Simulation summary

crystal; case; method; remark; result
amorphous SiO2 with 4.1 OH per nm²; "band of the umbrella of CH3 bonded to O (mixed with the scissor of CH2 bonded to two C; 3 modes per cell) at the reacting site after the step O-H* + Si(nPr)(OMe)3 → O-Si(nPr)(OMe)2* + MeOH, 1.5 nm² cell"; r²SCAN+rVV10; "such values missed their lab check in r2SCAN+rVV10; one small patch, and a learned potential made the glass; the product may have lower forms"; "harmonic vibrational frequency (intensity-weighted average) 1476 cm^-1; harmonic band position after H → D exchange 1100 cm^-1"
V_O + F near the interface of a-SiO2 on a-InGaZnO4 (model 2); 2.1 Å into the a-InGaZnO4 from interface 2; r²SCAN; "one site in one model; shallow levels aren't counted"; Fermi-level-independent charge state in the band gap of amorphous InGaZnO4 1 e
clean Si(001)-2×1, strained by −1.5% in its plane; reaction SiH3CH3(g) → SiH2CH3* + H* (dissociative adsorption) at the two atoms of one dimer (bare Si and bare Si), 2.29 nm² cell; rev-vdW-DF2//r²SCAN+rVV10; r2SCAN+rVV10 missed its lab check on barriers; "activation energy from the adsorbed state 0.36 eV; transition-state energy relative to the separated reactants -0.16 eV; reverse activation barrier Ea(rev) 1.94 eV"
the gas-phase dissociative ionization e⁻ + InMe(nPr) → InMe⁺ + nPr + 2 e⁻; -; r²SCAN-D4//ωB97X-D3(BJ); not checked against measurements; thermodynamic threshold (T = 0 K) 8.14 eV